First-principles data

We ran r2SCAN meta-GGA on Cu11 Li1 Pt4 in Amm2, orthorhombic (closely spaced dopants) and found that its density of states within about 0.4 eV of the Fermi energy is 0.418 states/eV per atom and its defect–defect interaction energy (negative if attractive) is 0.054 eV.